Calculated properties

Within DD-r²SCAN, a bromine-for-oxygen substitution (Br_O) in monoclinic Ga₂O₃ (on the O site with 3 Ga neighbours at a mean 1.91 Å, net spin 0 μB at charge +3 and 1 μB at charge +2) (remark: one charge is never the lowest (negative U); one vibration describes it poorly; from an extrapolated curve; such barriers missed their lab check, and real ones can be far lower) is found to have a classical capture barrier from the configuration-coordinate curves (electron capture at charge +3) of 0.39 eV and a Marcus capture barrier (electron capture at charge +3) of 0.26 eV.
Within HSE06-D3(BJ)//r²SCAN+rVV10, the reaction O-H* + SnBr4 → O-SnBr3* + HBr (first ligand exchange) on hydroxylated (111) surface of bixbyite-type In₂O₃, bearing 3.4 bridging OH groups per square nanometre (1.78 nm² cell) (remark: not checked against measurements) is found to have an adsorption energy before reaction (negative if bound) of -2.06 eV, a reaction energy (from the separated reactants to the separated products) of -0.29 eV, a reaction energy (from the separated reactants to the separated products, at the best site found) of -0.64 eV, a reaction energy (from the separated reactants to the adsorbed products, before desorption) of -0.82 eV and a desorption energy of the gaseous product of 0.53 eV.